Computed values

AlN, carbon substituting for nitrogen adjacent to a nitrogen vacancy defect, charge -1, spin 1/2, about Cs symmetry, nucleus: Al with 3 N at 1.90 to 1.95 Å, with the most spin, mean of 2 alike / HSE (remark: the isotropic part lacks core polarization) / isotropic component of the aluminum-27 hyperfine interaction 164 MHz / axial part b of the aluminum-27 hyperfine interaction (A∥ = A_iso + 2b) 15.4 MHz
sapphire (Al2O3), aluminum vacancy defect adjacent to hydrogen at an interstitial site, charge 0, spin 1, about C1 symmetry, nucleus: Al with 6 O at 1.83 to 1.96 Å, 1.87 Å from the atom with the most spin / DD-PBE0 on HSE06 geometries (remark: the ground state is unsure; the isotropic part lacks core polarization) / isotropic component of the aluminum-27 hyperfine interaction -12.7 MHz / axial part b of the aluminum-27 hyperfine interaction (A∥ = A_iso + 2b) 0.68 MHz